Computed values

*CH₃CH₂I → *CH₃CHI + *H on CO*-precovered Ru(0001), 9.8 CO* nm⁻², 1.02 nm² surface supercell / rev-vdW-DF2 (remark: further bonds break past the saddle) / breaking C-H bond distance at the TS: 1.63 Å / magnitude of the imaginary frequency at the transition state in the rigid-slab approximation: 828 cm^-1 / net Bader charge of the adsorbate at the transition state: 0.29 e / ZPVE correction to the forward barrier height: -0.16 eV